Crystal  Symmetry  System  Theory  Remark  Defect formation energy [eV]
Li2TaNbO6  R3  neutral Ta-on-Nb antisite, 40-atom cell, from the pure elements  optB88-vdW  doubtful: it includes the strain energy of another functional's geometry  -0.84
hexagonal Au3 Sc1  P63/mmc  neutral scandium vacancy, 24-atom cell, Sc-rich  SevenNet-l3i5 (machine-learned potential)  -  2.74
rhombohedral As1 Ga2 P1  R3m  neutral gallium-on-arsenic antisite defect (site 2 of 2), 32-atom cell, from the pure elements  PBEsol  doubtful: it includes the strain energy of another functional's geometry  1.71
NbS2  P63/mmc  neutral S interstitial, 24-atom cell, S-rich  SevenNet-0 (machine-learned potential)  doubtful: it includes the strain energy of another functional's geometry  2.25
wolframite InTaO4  P2/c  neutral oxygen vacancy (next to 1 Ta), 24-atom cell, from the pure elements  PBEsol  doubtful: it includes the strain energy of another functional's geometry  4.72
rock-salt ScN  -  neutral scandium vacancy, 32-atom cell, N-rich  SevenNet-0 (machine-learned potential)  -  3.97
O3-NaScO2  -  neutral oxygen vacancy, 28-atom cell, from the pure elements  MACE-MPA-0+D3(BJ) (machine-learned potential)  -  7.79
Hf1 Te4 Ti1  -  neutral hafnium vacancy in a sheet, 36-atom cell, from the pure elements  SevenNet-0 (machine-learned potential)  -  2.94
orthorhombic B4 Mo1 V1  Pmmm  neutral boron vacancy (site 2 of 2), 24-atom cell, from the pure elements  PBEsol  -  -0.28
monoclinic Al2 Ga1 In1 O6  Cm  neutral aluminum vacancy (6-fold site), 30-atom cell, from the pure elements  LDA  doubtful: it includes the strain energy of another functional's geometry  12.98
trigonal Al5 Ga1 In2 N8  P3m1  neutral indium-on-aluminum antisite defect (site 5 of 5), 48-atom cell, from the pure elements  MACE-MPA-0 (machine-learned potential)  -  3.03
Be12Pt  I4/mmm  neutral Be vacancy (site 1 of 3), 52-atom cell, Pt-rich  r2SCAN  -  0.07